Pt₃Mg intermetallic in I4/mmm, no. 139
functional: EAM (force field)
remark: without LO-TO splitting
ω_max(Γ): 387 cm^-1

Cu₄FeAl₅ intermetallic in P4/mmm, no. 123
functional: MACE-MPA-0 (machine-learned potential)
remark: without LO-TO splitting
ω_max(Γ): 347 cm^-1